According to HSE06, a C substitutional on O complexed with a Mg substitutional on Hf (C_O–Mg_Hf) in monoclinic HfO2 [P21/c] (charge +1, spin 1/2, on the O site with 3 Hf at a mean 2.08 Å, about C1 symmetry, nucleus: Hf with 6 O at 2.03 to 2.23 Å and 1 C at 2.40 Å, 2.4 Å from the atom with the most spin) (remark: the isotropic part lacks core polarization) has a principal component of A(¹⁷⁷Hf) with the smallest absolute value of 63.5 MHz, a hafnium-177 hyperfine interaction tensor eigenvalue with the middle absolute value of 64.4 MHz and a ¹⁷⁷Hf principal hyperfine coupling constant (largest in magnitude) of 81.8 MHz.